DFT results

| crystal | space group | system | theory | result |
|---|---|---|---|---|
| ordered Sc0.25Ga0.75N | Cm, no. 8 | (3 1 -3) surface plane | DFT-r2SCAN | surface energy 1.64 J/m² |
| SrMg2N2 | P-3m1 | - | diffusion Monte Carlo on cohesion (with LDA's fixed nodes, against r²SCAN+rVV10) | ΔE_coh (DMC − DFT) -0.24 eV/atom |
| BiGaO3 | Pcca | - | DFT-r2SCAN | shear modulus G 44 GPa; Young's modulus 114 GPa |
| orthorhombic ZnSiN2 | - | - | DFT-r2SCAN | net magnetization 0.00 μB/atom |